First-principles data

Tl2CdSiS4 (I-42m), on the lattice of Tl2CdGeS4 / TM / hole effective mass m<sub>h</sub>* harmonically averaged over directions: 0.746 m₀
SnMn<sub>2</sub>ZnO<sub>6</sub> (#146), FM / r²SCAN / hole effective mass m<sub>h</sub>* harmonically averaged over directions: 0.671 m₀ / maximum atom-resolved spin moment: 4.080 Bohr magnetons
Ag2SiS3 (Cc) / GGA-PBEsol (remark: doubtful) / hole effective mass m<sub>h</sub>* harmonically averaged over directions: 0.768 m₀
Sr2Sc2O5 (P4/mmm), -1% uniaxial strain along [100] / GGA-PBEsol (remark: doubtful) / hole effective mass m<sub>h</sub>* harmonically averaged over directions: 1.133 m₀
MgHg3S4 (P-43m) / BLYP (remark: doubtful: the gap is so narrow that the bands may be inverted) / hole effective mass m<sub>h</sub>* harmonically averaged over directions: 0.114 m₀
Ge3Cl4Br2 (P-3m1), on the lattice of Sn3Cl4Br2 / DFT-LDA / hole effective mass m<sub>h</sub>* harmonically averaged over directions: 1.713 m₀
NaLiCrO4 (I-4) / LAK (remark: doubtful) / hole effective mass m<sub>h</sub>* harmonically averaged over directions: 8.181 m₀
TiZrSnBaO<sub>6</sub> (#99), (001) in-plane biaxial strain of -0.75% / r²SCAN / hole effective mass m<sub>h</sub>* harmonically averaged over directions: 0.704 m₀ / energy difference ΔE with respect to the unstrained lattice: 0.791 meV/atom / avg. in-plane stress (+ = tension): -1.220 GPa